According to PBEsol ΔSCF on r2SCAN+rVV10 geometries, a C atom (in C7H18NSi, which has no bond to the surface; bonded to 3 H and Si; C-Si 1.85 Å; one of 2 alike) of reacted trimethyl(pyrrolidino)silane (turned into C7H18NSi (with H from the slab, with no bond to the surface)) on TiN(111) slab capped by a complete O plane in place of the next N plane, with one O–H bond per three capping O atoms (at a coverage of 1.08/nm²) (remark: not checked against measurements; an idealized termination; other products may be lower; the hole is probably overscreened in this small cell; a charge-transfer final state, so the main line may lie higher) has a core-level C 1s binding-energy shift (relative to C bonded to 3 H and Si in gaseous SiMe3(NC4H8), after adding the adsorbate-free surface's work function) of -0.34 eV.
At the HSE06 ΔSCF on r2SCAN+rVV10 geometries level, a C atom (bonded to O and 3 C; one of 4 alike) of intact adsorbed Hf(OtBu)4 on hydroxylated monoclinic HfO₂(1̄11) surface (2.3 terminal OH/nm², 2.3 bridging OH/nm²) (at a coverage of 0.57/nm²) (remark: not checked against measurements) shows a core-level C 1s binding-energy shift (relative to C bonded to O and 3 C in gaseous Hf(OtBu)4) of -0.34 eV.
According to r2SCAN ΔSCF on r2SCAN+rVV10 geometries, a C atom (in C7H20NSi, which has no bond to the surface; bonded to 3 H and C; 4.3 Å above the adsorbate-free surface's top heavy atom) of reacted SiMe3(NEt2) (turned into C7H20NSi (with H from the slab, with no bond to the surface)) on hydroxylated (001) surface of anatase TiO₂ with 4.7 terminal OH groups per nm² (at a coverage of 0.78/nm²) (remark: not checked against measurements; the real surface's full reconstruction is left out; other products may be lower) has a core-level C 1s binding-energy shift (relative to C bonded to 3 H and C in gaseous SiMe3(NEt2)) of 1.47 eV, an initial-state part of the C 1s shift (relative to C bonded to 3 H and C in gaseous SiMe3(NEt2)) of 2.17 eV and a final-state (screening) part of the C 1s shift (relative to C bonded to 3 H and C in gaseous SiMe3(NEt2)) of -0.70 eV.
According to PBEsol ΔSCF on r2SCAN+rVV10 geometries, a C atom (in C10H9Ni; bonded to H and 2 C, and to 3 Mo of the surface) of reacted NiCp2 (split into C10H9Ni (on Mo) and H (on Mo)) on clean Mo(110) surface (at a coverage of 0.89/nm²) (remark: not checked against measurements; other products may be lower) has a C 1s BE shift from C with 4 bonded H neighbors in CH₄ vapor (WF of the adsorbate-free surface added) of -1.46 eV.